AgAu3Hg4S4 (P-1) by PET-MAD-S 1.6 (machine-learned potential) -> volume 24.8 Å³ per atom
SrNiGe2 (R-3m) by MACE-MPA-0 (machine-learned potential) -> volume 20.7 Å³ per atom
Pd6AuIn5 (Immm) by DFT-PBEsol -> volume 16.9 Å³ per atom
Mg2GeSiO6 (P2_1/c) by DFT-r2SCAN -> volume 8.6 Å³ per atom
Rb5CuBi2 (R-3m) by PET-OMat-S+D3(BJ) (machine-learned potential) -> volume 40.7 Å³ per atom
Hf3TaS2Te6 (P2/m) by HSE06+D3(BJ) -> volume 25.5 Å³ per atom
Ti2HgBr4 (C2/m) by DFT-r2SCAN -> volume 29.5 Å³ per atom
Ca2GdYLi4Pb4 (C2/m) by DFT-PBEsol -> volume 24.4 Å³ per atom
Hf4Ta4GaSi3 (P2) by DFT-r2SCAN -> volume 17.3 Å³ per atom
SrIr2Ge2 (I4/mmm) by r2SCAN+SOC -> volume 19.0 Å³ per atom
Cu2Al3 (Fmmm) by HISS -> volume 14.1 Å³ per atom
TiPt4Au4 (Cm) by DFT-r2SCAN -> volume 16.2 Å³ per atom
Sc2BiO2 (I4/mmm) by MACE-MPA-0 (machine-learned potential) -> volume 17.3 Å³ per atom
Hf4TiN5 (I4/m) by PET-OMat-S (machine-learned potential) -> volume 11.3 Å³ per atom
Mg2In4AlZnSn4 (I222) by DFT-PBEsol -> volume 24.3 Å³ per atom
SrMgAg (Fmmm) by DFT-r2SCAN -> volume 28.4 Å³ per atom